First-principles data

crystal, symmetry, system, functional, remark, rigid ΔW_sep per Bi atom (doped minus pure crystal) [eV], "ideal cleavage strength (rigid separation, estimated at the opening where the r2SCAN stress peaks) [GPa]", "relative shift of the maximum traction from the pure-crystal value, estimated at the opening of maximum traction in r2SCAN [%]"
hexagonal aluminum nitride, P6_3mc, "cleavage fracture on a (10-10) plane decorated with Bi_N substitutional defects, B4 structure, planar density of bismuth atoms 1.62/nm², equivalent to 1 in 4 primitive cells of the plane, zero net cell charge, atomic layers 1.79 Å apart at the cleavage plane, each half ending in Al and N", PBEsol on rescaled r2SCAN geometries, not checked against measurements, -3.82, 36.5, -13.3